DFT results

crystal	system	functional	remark	result
solid Zr(C16H22Si)Cl2 (C16H22Si has SMILES CC(C)(C)c1c[cH-]c([Si](C)(C)c2ccc[cH-]2)c1)	molecular crystal, space group P21/c, 4 formula units per primitive cell, an ordered model of a disordered crystal	r2SCAN-D4//rev-vdW-DF2	the same calculation in rev-vdW-DF2 missed its lab check on differences between like compounds	static energy of sublimation ΔE_sub, phonons and molecular vibrations excluded 110.8 kJ mol⁻¹; estimated sublimation enthalpy ΔH_sub at 298 K (static ΔE_sub − 2RT) 105.8 kJ mol⁻¹; D4 term of the sublimation energy excluding zero-point and thermal effects 69.1 kJ mol⁻¹
solid Mo(C9H14Si)(CO)3 (C9H14Si has SMILES C[Si](C)(C)c1ccccc1)	molecular crystal, space group P-1, 2 formula units per primitive cell	r2SCAN+rVV10//rev-vdW-DF2	the same calculation in rev-vdW-DF2 missed its lab check on differences between like compounds	static energy of sublimation ΔE_sub, phonons and molecular vibrations excluded 124.1 kJ mol⁻¹; estimated sublimation enthalpy ΔH_sub at 298 K (static ΔE_sub − 2RT) 119.1 kJ mol⁻¹
solid Ga(tBu)3	molecular crystal, space group P21/c, 8 formula units per primitive cell, hypothetical packing copied from the Al analogue, an ordered model of a disordered crystal	PBE0-D4//rev-vdW-DF2	the same calculation in rev-vdW-DF2 missed its lab check on differences between like compounds	static energy of sublimation ΔE_sub, phonons and molecular vibrations excluded 75.2 kJ mol⁻¹; estimated sublimation enthalpy ΔH_sub at 298 K (static ΔE_sub − 2RT) 70.2 kJ mol⁻¹; D4 term of the sublimation energy excluding zero-point and thermal effects 89.5 kJ mol⁻¹
solid Zr(C12H20N)(C7H7) (C12H20N has SMILES CC(C)(C)c1ccc(C(C)(C)C)[n-]1, C7H7 has SMILES C1=CC=C[CH-]C=C1)	molecular crystal, space group P21/c, 4 formula units per primitive cell	PBE0-D4//rev-vdW-DF2	the same calculation in rev-vdW-DF2 missed its lab check on differences between like compounds	static energy of sublimation ΔE_sub, phonons and molecular vibrations excluded 100.4 kJ mol⁻¹; estimated sublimation enthalpy ΔH_sub at 298 K (static ΔE_sub − 2RT) 95.5 kJ mol⁻¹; D4 term of the sublimation energy excluding zero-point and thermal effects 113.2 kJ mol⁻¹